crystal & space group & system & method & remark & result & experiment \\
\hline
PdNi$_2$Al & P4/mmm & -1.5% strain applied along the [001] axis & HSE06 & - & magnetic moment 0.32 μB per atom & - \\
rubidium potassium lanthanum bromide RbK₂LaBr₆ & #146 & - & r2SCAN+D3(BJ) & doubtful: it includes the strain energy of another functional's geometry & formation energy -2.27 eV per atom & - \\
cubic Ca$_2$Sn & - & - & WC & - & computed band gap 0.64 eV & Ca2Sn (Pnma): band gap 0.9 eV (298 K, from conductivity slope or optical absorption edge, not stated which) \\
MgGaP & P4/nmm & - & r2SCAN & - & lattice constant a 3.680 Å; lattice constant c 8.572 Å; density 3.575 g/cm³; mean distance to the nearest neighbour 2.410 Å; mean distance from P to its nearest neighbour 2.304 Å & - \\
Ti$_2$AlC & R$\bar{3}$m & - & r2SCAN & - & lowest optical phonon at the zone centre (negative if imaginary) 181.6 cm⁻¹ & - \\
CsRbAu$_2$Br$_2$F$_4$ & Cm & - & r2SCAN & doubtful: it relaxed to a cell whose proportions differ from the given one's by over 8% & electron effective mass 7.86 electron masses & - \\
AsClI₂Zn₃ & #6 & - & PET-OMAD-S+D3(BJ) (machine-learned potential) & - & volume 26.7 Å³ per atom & - \\
Sc$_2$RuCo & P4/mmm & - & r2SCAN+SOC & - & density of states within about 0.2 eV of the Fermi level 0.478 states/eV per atom; mean Fermi velocity 5.031 10⁵ m/s & - \\